Computed values

a learned potential, on a structure that the potential relaxed and DFT didn't run on triclinic sodium niobium vanadium oxide (Na2Nb2V2O11) (space group P1) finished: MLIP-relaxed volume (no DFT relaxation) = 13.63 Å³/atom, energy of formation ΔEf from a machine-learned interatomic potential at the geometry optimized with that potential rather than DFT = -2.535 eV/atom, ΔE_MLIP vs. competing phases (MLIP-relaxed, not DFT-relaxed) = 57 meV/atom
r²SCAN run on hexagonal rhodium platinum boride (Rh2Pt6B) (space group P63/mmc) finished: magnetization M = 0.12 μB/atom